DFT results

MACE-MPA-0 (machine-learned potential) predicts that Hf3O8Si in Immm has an energy of mixing from SiO2 and HfO2 in the P42/mnm structure of 108.3 meV/atom.